Calculated properties

Compound; Case; Method; Remark; Result
bare W(110); "reaction Mo(PhEt)2 → C16H19Mo* + H* (by C-H scission; Mo(PhEt)2 = bis(ethylbenzene)molybdenum) at a full inhibitor layer of aniline (bound by aniline → C6H6N* + ½ H2; 2.7 per nm²), less one molecule per cell,, 1.48 nm² cell, gas at 10 Pa"; transition-state theory on rev-vdW-DF2//r2SCAN+rVV10; "not checked against measurements; a structure isn't fully relaxed; assumes that the H is carried off; crowded by its periodic images; with estimated vibrations"; "log10(net TOF / s⁻¹) at 150 °C, without competing reactions 4.2; log10(net TOF / s⁻¹) at 250 °C, without competing reactions 4.1; log10(net TOF / s⁻¹) at 350 °C, without competing reactions 3.6"
β-Si₃N₄(0001) with 6.0 OH/nm² and 6.0 NH/nm²; reaction O-H* + Mo(PhEt)2 → O-Mo(PhEt)(PhEt·H)* (Mo(PhEt)2 = bis(ethylbenzene)molybdenum), 1.50 nm² cell, gas at 10 Pa; transition-state theory on HSE06-D3(BJ)//r2SCAN+rVV10; "r2SCAN+rVV10 missed its lab check on sticking probabilities; a lower path may exist; the product can fall back, so it assumes a further step that takes 1 s; the slab has a lower form"; "log10(net TOF / s⁻¹) at 150 °C, without competing reactions -13.4; log10(net TOF / s⁻¹) at 250 °C, without competing reactions -13.8; log10(net TOF / s⁻¹) at 350 °C, without competing reactions -14.0; log10(net TOF / s⁻¹) at 450 °C, without competing reactions -14.1"